According to hybrid DFT (HSE06), CaC4O4 (I41/amd) has a formation enthalpy of -1.20 eV/atom. At the WC level, MgZnHfO₄ (No. 74) (remark: doubtful: it includes the strain energy of another functional's geometry) shows a formation enthalpy of -2.77 eV/atom. At the DFT (LDA) level, ScPt2Ga (P4/mmm) shows a theoretical energy gap of 0.00 eV. According to DFT (PBEsol), Ba₅As₂OTe (No. 123) has a C13 of 18.32 GPa, a C33 of 66.56 GPa, a C44 of 15.25 GPa, an isotropic Poisson ratio (VRH) of 0.265, a longitudinal sound velocity v_l (polycrystalline) of 3.547 km s⁻¹ and a S-wave velocity of the polycrystalline material of 2.006 km s⁻¹.